First-principles data

Ti2Ir5Mn [No. 38] was studied in PET-OMat-S (machine-learned potential) (remark: without LO-TO splitting), where its highest optical phonon frequency at Γ equals 252 cm^-1.
NiRuF6 [No. 149] (-1% uniaxial strain parallel to [1-100]) was studied in r²SCAN, where its mean transverse strain ε_trans equals 0.608 %.
WPt5 [No. 123] (at 15 GPa) was studied in MACE-MPA-0 (machine-learned potential), where its mean atomic volume equals 15 Å³ per atom.
Y4AsN2Se [P2/m] was studied in PET-MAD-S 1.6 (machine-learned potential) (remark: without LO-TO splitting), where its highest optical phonon frequency at Γ equals 405 cm^-1.
Within PBEsol, Cr2AuSe4 [No. 227] (parallel spin configuration) is found to have a largest single-site spin moment (m_max) of 2.637 μ_B, an average DOS within approximately ±0.4 eV of the Fermi level of 0.378 states/eV per atom and a spin polarization around the Fermi energy of 59.51 %.
Within BLYP, Mg5ZnSe3Te3 [No. 156] (biaxially strained by -1.5% in the (11-20) plane) is found to have an effective mass of electrons of 0.17 m_0.
Within PBEsol, Mg2Nb2Sc [No. 139] is found to have an E_form of 0.2 eV atom⁻¹.
Within r²SCAN, LiAgGaBO4 [I-4] is found to have a ρ_calc of 5.332 g/cc, a ⟨dNN⟩ of 1.712 Å, a unit-cell parameter a of 4.714 Å, a c-axis length of 7.268 Å and a Li-site bond length averaged over the 4 nearest neighbours of 2.067 Å.